Simulation summary

| Crystal | Symmetry | System | Theory | Result | measured |
|---|---|---|---|---|---|
| ZrCuSiAs | P4/nmm, #129 | -1% (001) biaxial strain | r²SCAN | mean density of states in a window of roughly ±0.2 eV centred on E$_F$ 0.164 states/eV per atom; total energy per atom referenced to zero strain 2.732 meV atom⁻¹; mean in-plane normal stress in the tension-positive convention -2.620 GPa | - |
| SnGe$_2$ | Pnnm, #58 | - | GGA-PBEsol | mean density of states in a window of roughly ±0.2 eV centred on E$_F$ 0.489 states/eV per atom | - |
| CsCl-type PdMg | - | - | LDA | mean density of states in a window of roughly ±0.2 eV centred on E$_F$ 0.422 states/eV per atom; mean magnitude of the group velocity on the Fermi surface 6.413 10⁵ m/s | - |
| Cu$_2$CdPbS$_4$ | P4mm, #99 | - | LDA | mean density of states in a window of roughly ±0.2 eV centred on E$_F$ 0.460 states/eV per atom | - |
| ordered Sn$_{0.125}$Si$_{0.375}$Ge$_{0.5}$ | P3m1, #156 | [0001]–[1-100] shear strain: +1.5% | LDA | mean density of states in a window of roughly ±0.2 eV centred on E$_F$ 0.106 states/eV per atom; total energy per atom referenced to zero strain 0.613 meV atom⁻¹; shear stress σ$_s$ 0.583 GPa | - |
| YHf2Nb | Pmm2 | - | optB88-vdW | mean density of states in a window of roughly ±0.2 eV centred on E$_F$ 1.047 states/eV per atom; mean magnitude of the group velocity on the Fermi surface 2.634 10⁵ m/s | - |
| ZrOHCl | Pmm2, #25 | -1.6% (001) biaxial strain | SCAN | mean density of states in a window of roughly ±0.2 eV centred on E$_F$ 0.539 states/eV per atom; mean magnitude of the group velocity on the Fermi surface 2.250 10⁵ m/s | - |
| Co2NiSi6 | Immm | +1% uniaxial strain along [001] | GGA-PBEsol | mean density of states in a window of roughly ±0.2 eV centred on E$_F$ 0.236 states/eV per atom; total energy per atom referenced to zero strain 0.907 meV atom⁻¹; uniaxial stress (+ tensile, − compressive) 2.317 GPa | - |
| hafnium carbide | Fm-3m, #225 | at the lattice parameters of TiC | GGA-PBE | mean density of states in a window of roughly ±0.2 eV centred on E$_F$ 0.126 states/eV per atom; G$_{Hill}$ 281.9 GPa; E$_{VRH}$ 715.4 GPa; elastic constant C$_{11}$ 1115 GPa; elastic constant C$_{12}$ 215.8 GPa; elastic constant C$_{44}$ 204.3 GPa | unstrained HfC (B1 NaCl, Fm-3m): shear modulus = 195 GPa (298 K); unstrained HfC (rock salt, Fm-3m): Young's modulus = 424 GPa |
| LiNi$_2$Sn | Fm-3m, #225 | -1% (110) biaxial strain | GGA-PBE | mean density of states in a window of roughly ±0.2 eV centred on E$_F$ 0.620 states/eV per atom; mean magnitude of the group velocity on the Fermi surface 5.292 10⁵ m/s; total energy per atom referenced to zero strain 1.710 meV atom⁻¹; mean in-plane normal stress in the tension-positive convention -2.011 GPa | - |
| ScNbS$_2$Se$_2$ | P3m1, #156 | - | r2SCAN+rVV10 | mean density of states in a window of roughly ±0.2 eV centred on E$_F$ 0.895 states/eV per atom | - |
| nickel monosilicide | Pmmn, #59 | - | r²SCAN | mean density of states in a window of roughly ±0.2 eV centred on E$_F$ 0.255 states/eV per atom; mean magnitude of the group velocity on the Fermi surface 6.116 10⁵ m/s; G$_{Hill}$ 78.88 GPa; E$_{VRH}$ 207.2 GPa; relative energy E$_{rel}$ (reference: P213 structure) -46.93 meV atom⁻¹; isotropic Poisson ratio (VRH) 0.314 | NiSi (Pnma): Young's modulus = 132 GPa (average in polycrystalline thin film) |
| Cr3Si-type Nb$_3$Sb | - | - | r²SCAN | mean density of states in a window of roughly ±0.2 eV centred on E$_F$ 0.543 states/eV per atom | - |
| SiPd | I-4m2, #119 | - | LDA | mean density of states in a window of roughly ±0.2 eV centred on E$_F$ 0.513 states/eV per atom; mean magnitude of the group velocity on the Fermi surface 7.134 10⁵ m/s | - |
| cubic perovskite BaNbO$_3$ | Pm-3m, #221 | at a pressure of 6 GPa | PW91 | mean density of states in a window of roughly ±0.2 eV centred on E$_F$ 0.243 states/eV per atom | - |
| Au$_3$In$_2$ | P-3m1, #164 | -1% (0001) biaxial strain | r²SCAN | mean density of states in a window of roughly ±0.2 eV centred on E$_F$ 0.264 states/eV per atom; mean in-plane normal stress in the tension-positive convention -1.611 GPa | - |